First-principles data

formula & space group & case & functional & remark & result \\
\hline
Ti2NbN3 & I4/mmm & (001) surface, 19.2 Å film & LDA & - & calculated E$_{g}$ 0.00 eV \\
rhombohedral TiGePTe$_{2}$ & R3m & 2D slab, number of layers: 1 & PBE+D3(BJ) & doubtful & WF 4.84 eV \\